First-principles data

With DFT (PBE), we obtain for VOF [No. 14] (remark: doubtful: it includes the strain energy of another functional's geometry) an energy relative to the R-3 structure of -30.46 meV/atom.